r2SCAN meta-GGA gives inverse perovskite La3InO a crystallographic density D_x of 6.91 g/cm³, an energy relative to competing phases of -64 meV/atom, an atomization energy per atom of 5.00 eV per atom and a DOS at the Fermi level of 0.53 per eV per atom.
r2SCAN meta-GGA gives intermetallic K2Ag3In (#51) a crystallographic density D_x of 5.05 g/cm³, an energy relative to competing phases of 2 meV/atom, an atomization energy per atom of 2.20 eV per atom and a DOS at the Fermi level of 0.17 per eV per atom.
r2SCAN meta-GGA predicts that Co2Ni3Sb (P63/m) has a crystallographic density D_x of 8.53 g/cm³, an energy relative to competing phases of 106 meV/atom, an atomization energy per atom of 4.32 eV per atom and a DOS at the Fermi level of 0.75 per eV per atom.
GGA-PBEsol predicts that cerium samarium nitride (CeSmN2) (#166) has a crystallographic density D_x of 8.47 g/cm³, an energy relative to competing phases of 9 meV/atom and a DOS at the Fermi level of 0.81 per eV per atom.
GGA-PBEsol predicts that Sr2Sc7Hf2In3C3O2 (P4mm) has a crystallographic density D_x of 5.84 g/cm³, an energy relative to competing phases of 86 meV/atom and a DOS at the Fermi level of 0.36 per eV per atom.
r2SCAN meta-GGA predicts that sodium tantalum nitride (NaTaN2) (#166) has a crystallographic density D_x of 8.10 g/cm³, an energy relative to competing phases of -166 meV/atom and an atomization energy per atom of 5.77 eV per atom.
r2SCAN meta-GGA predicts that intermetallic NaLa2Pd3 (#63) has a crystallographic density D_x of 6.93 g/cm³, an energy relative to competing phases of 110 meV/atom, an atomization energy per atom of 4.16 eV per atom and a DOS at the Fermi level of 0.43 per eV per atom.
r2SCAN meta-GGA predicts that La2Cu2Se3S (#4) has a crystallographic density D_x of 6.19 g/cm³, an energy relative to competing phases of 8 meV/atom and an atomization energy per atom of 4.86 eV per atom.
r2SCAN meta-GGA gives intermetallic Ag37Bi2 (#12) a crystallographic density D_x of 10.34 g/cm³, an energy relative to competing phases of 25 meV/atom, an atomization energy per atom of 2.82 eV per atom and a DOS at the Fermi level of 0.26 per eV per atom.
r2SCAN+rVV10 predicts that tin sulfide (SnS) (#40) has a crystallographic density D_x of 5.13 g/cm³ and an atomization energy per atom of 3.77 eV per atom. When SnS (Pnma) is measured, the cohesive energy is 3.53 eV per atom (heats of formation). When SnS (herzenbergite, GeS type, Pnma) is measured, the density is 5.197 g/cm³ (298 K, X-ray diffraction).
r2SCAN meta-GGA predicts that lithium lutetium oxide (LiLuO2) (#166) has a crystallographic density D_x of 7.72 g/cm³, an energy relative to competing phases of 76 meV/atom and an atomization energy per atom of 6.00 eV per atom.
r2SCAN meta-GGA predicts that La4Gd12Al16O47 (Pm) has a crystallographic density D_x of 7.17 g/cm³, an energy relative to competing phases of 28 meV/atom and an atomization energy per atom of 6.76 eV per atom.